First-principles data

TiFeIn5 in P4/mmm, tetragonal / r²SCAN / atomic volume 20.8 Å^3/atom
Na2NpGeO6 in P42/m / r2SCAN+U / atomic volume 13.8 Å^3/atom
Sr10Cu5WMo4O30 in C2/m, monoclinic / r²SCAN / atomic volume 12.3 Å^3/atom
Ni14PtCu in Amm2, orthorhombic / r²SCAN / atomic volume 11.0 Å^3/atom
CsCo2S2 in I4/mmm / r²SCAN / atomic volume 20.8 Å^3/atom
BaSrGe4 in Immm, orthorhombic / r²SCAN / atomic volume 27.1 Å^3/atom
V3SbO9 in Cc, monoclinic / r²SCAN / atomic volume 16.8 Å^3/atom
Sr3MgGa in Cmcm, orthorhombic / r²SCAN / atomic volume 36.8 Å^3/atom